Simulation summary

C11H18CdO10 (#2), (100) face, top layer O (out of H2O), then H (out of CH2), H (out of HO), CO2 (out of CHO2), H (out of CHO2), O (out of HO), CH (out of CH2), 2 H (out of H2O) and 2 C, from the bulk band edges / r²SCAN+rVV10 / IP 6.06 eV
rutile SnO2, (V_Sn + Nb_Sn) complex / HSE (remark: Nb_Sn–v_Sn can rearrange into a lower defect; v_Sn can rearrange into a lower defect) / binding energy (positive = bound) for (Nb_Sn-V_Sn)′′ formed from Nb_Sn^• + V_Sn′′′ 2.95 eV